Compound & System & Theory & Remark & Core-level Hf 4f7/2 binding-energy shift (relative to the substrate's own line) [eV] \\
\hline
hydroxylated monoclinic HfO2(-111), with 2.3 terminal OH and 2.3 bridging OH per nm² & surface Hf atom (bonded to 7 O, and to Cl of the adsorbate; 1.8 Å below the adsorbate-free surface's top heavy atom) beside intact adsorbed ZrCl4, coverage 0.76 per nm² & HSE06 ΔSCF on r2SCAN+rVV10 geometries & its lab check passed, but had no case like this; at best metastable, as a reacted form is lower; a bond of the surface opens; less sure for a transition metal in a compound & 0.15 \\